First-principles data

Calculations on Ru(chd) adsorbed on Ru(10-15) precovered with 11.8 O per nm² (1.35 nm² cell, chd: 1,3-cyclohexadiene) with rev-vdW-DF2 (remark: this method missed its lab check on clean surfaces; the layer rearranges into a higher form than its reference, and a lower one may exist; the search may have missed a lower arrangement of the layer) yield a formation energy with Ru(s), CH4(g) and H2(g) as reference states of 5.33 eV.
Calculations on amorphous Ga2O3 with one added W atom (charge +5, mean over cells) with r2SCAN (remark: not checked against measurements; a learned potential made the glass; charge or spin leaves the guest in some cells; a saddle is unconfirmed; a lower path may be missing) yield a barrier for 10 Å migration out of its deepest site of 7.53 eV.
Calculations on an O atom (bonded to 2 In, 1 Ga and 1 Zn; to 1 In, 1 Ga and 1 Zn without the defect; 2.58 Å from the defect) at an O vacancy with two H 2.2 and 4.7 Å away (charge +2; as one H on metal and a hydroxyl; the missing O was bonded to 2 In, 1 Ga and 1 Zn; the metals nearest to the vacant site are Zn at 2.0 Å, Ga at 2.1 Å, In at 2.5 Å, In at 2.9 Å and Ga at 3.2 Å) in amorphous 1:2:1 indium-gallium-zinc oxide with r2SCAN (remark: not checked against measurements; a learned potential made the glass; without the cell's charged background, about 0.2 eV higher per unit of positive charge; with the core hole its sign may differ) yield an O 1s binding energy shift in the initial-state approximation, relative to the O mean in the pristine film of 0.24 eV and a ΔE_B(O 1s, initial state) with respect to the same site in the defect-free cell of 0.73 eV.
Calculations on a C atom (bonded to 2 H, C and S) of intact adsorbed EtSH on hydroxylated wurtzite ZnO(0001) with a bridging OH density of 5.6 × 10¹⁴ cm⁻² (coverage 0.92 per nm²) with HSE06 ΔSCF on r2SCAN+rVV10 geometries (remark: not checked against measurements; the slab has an unscreened polarization field; at best metastable, as a reacted form is lower; a bond of the surface opens) yield a C 1s binding energy shift referenced to C bonded to 2 H, C and S in gaseous ethanethiol of -2.06 eV.
Calculations on the reaction Si-C + CH3OH → Si-OCH3 + H-C of one molecule with one Si-C bond in organosilicate glass (SiCOH) with 25% of the bridging O atoms replaced by CH2 (Si32C16O48H32 supercell) (at one 1.86 Å bond picked for a low transition state, with the attacked Si bonded to 3 O and 1 C, and the leaving C to 2 H and 2 Si at angles of 110°, 110° and 112° to the bond) with PBE0-D3(BJ) on r2SCAN+rVV10 geometries (remark: not checked against measurements; the glass is a bond-switching model) yield a ΔE(free molecule + empty glass → pre-reaction complex) of -0.47 eV.
Calculations on the reactant complex of the gas-phase abstraction Ti(CH3)Cl3 + SiH3 → Ti(CH3)Cl2 + SiH3Cl (doublet) with ωB97X-D3(BJ) yield a Ti–Cl separation for the bond that undergoes scission in the reaction of 2.19 Å, a Ti-Cl Mayer bond order (bond broken by the reaction) of 1.12, a Si-Cl bond distance (bond that forms during the reaction) of 3.33 Å and a MBO(Si–Cl) for the bond formed during the reaction of 0.03.
With PBEsol on HSE06 geometries, we obtain for N at the O position next to Ca at the Y position (N_O–Ca_Y) in cubic yttrium(III) oxide (No. 206) (charge +1, spin 1/2, on the Y site with 6 O at a mean 2.28 Å, about C1 symmetry, nucleus: O with 4 Y at 2.27 to 2.33 Å, 2.89 Å from the atom with the most spin) an isotropic ¹⁷O HFCC of -2.94 MHz, an axial component of the ¹⁷O hyperfine tensor, (A∥ − A_iso)/2 of -3.97 MHz, a quadrupolar coupling constant χ of oxygen-17 of -0.87 MHz and a ∫(ρ↑ − ρ↓) dV over the atom's Voronoi cell of 0.024 electrons.
Calculations on an O atom (bonded to 4 Zn at 1.91 to 1.99 Å) in amorphous GaZnO_x (Ga/Zn = 1/2) (defect-free, quenched sample 3) with LAK on r2SCAN geometries (remark: such values missed their lab check; a learned potential made the glass) yield a ¹⁷O quadrupole coupling C_Q (eQV_zz/h) of 1.60 MHz.
With r2SCAN ΔSCF, we obtain for Pb at the Zn position (Pb_Zn) in zinc-blende ZnSe (No. 216) (charge +2, atom: Zn with 4 Se at 2.42 to 2.53 Å, 4.1 Å from the defect) (remark: such values missed their lab check, which had only other elements) a Zn 2p core-level shift (CLS) referenced to the ideal bulk crystal of 0.71 eV, a Zn 2p BE shift due to initial-state effects, relative to the perfect lattice of 0.75 eV and a final-state relaxation contribution to the Zn 2p BE shift from the perfect-lattice value of -0.04 eV.
Calculations on the etch step *NiCl + *Cl → NiCl2(g) (the Ni is an adatom, and takes Cl from the terrace) on Ni(111) with 1.2 Cl/nm² on the terrace (0.83 nm² cell) with r2SCAN+rVV10 (remark: not checked against measurements; a higher saddle may lie on the way; the open-shell product is less sure) yield an effective barrier including desorption, defined as the largest rise from any state to a later state of 3.20 eV.
With r2SCAN, we obtain for an O atom (bonded to 1 In and 3 Zn; 3.43 Å from the defect) at interstitial H (charge -1; as H on metal; nearest metals In at 2.0 Å, In at 2.1 Å, In at 2.8 Å, In at 3.0 Å and Zn at 3.0 Å) in amorphous InZnO_x (In/Zn = 2/1) (remark: such values missed their lab check; a learned potential made the glass; usually not the lowest form at this charge; includes a lasting rearrangement of the glass) a ¹⁷O quadrupole coupling C_Q (eQV_zz/h) of 2.47 MHz and a quadrupole asymmetry parameter η of 0.78.
With optB88-vdW on rev-vdW-DF2 geometries, we obtain for an ordered monolayer of the sulfonic acid C18H38O3S (R-SO3H → RSO3* + ½ H2, R = octadecyl) on bare Ir(111) surface (3.93 molecules per nm², 1 per cell) (remark: this kind of calculation missed its lab check; such changes were mostly too negative; noisy by about 0.05 eV) a work-function modification Δϕ due to the coating of -0.40 eV.